Computed values

Formula	Symmetry	Theory	Near-Fermi-level density of states (DOS, window half-width ≈ 0.2 eV) [states/eV per atom]	Spin polarisation of the electronic states near the Fermi level [%]	Largest local spin magnetic moment μ$_{spin}$ [Bohr magnetons]
YFe2CoH6	Amm2	DFT-PBEsol	0.618	-43.38	2.080